Simulation summary

Formula & Space group & Case & Method & Remark & E_vac − E_CBM [eV] & experiment \\
\hline
Ga2TeSe & P3m1 & sheet, 1 layer & HSE06@PBE & doubtful & 3.87 & - \\
Bi3SbSeTe5 & Cm & (010)-oriented surface, 6.5 Å film & DFT-PBEsol & - & 4.15 & - \\
SnCrTe3 & - & nanosheet & SCAN & - & 4.62 & - \\
wurtzite zinc selenide & P6_3mc & (10-10)-oriented surface, 6.9 Å film & DFT (LDA) & - & 3.82 & ZnSe (F-43m): electron affinity 4.1 eV \\
cubic diamond (carbon) & - & (110)-oriented surface, 8.8 Å film, hydrogen-capped & DFT-HSE06 & - & 0.93 & - \\
YScN2 & P4/mmm & (110)-oriented surface, 9.4 Å film & DFT-HSE06 & - & 2.61 & - \\
BiSbIBr5 & - & nanosheet & DFT (LDA) & doubtful & 4.36 & - \\
ZrTiO4 & I-4m2 & (100) surface, 5.8 Å film & DFT-PBEsol & - & 4.04 & - \\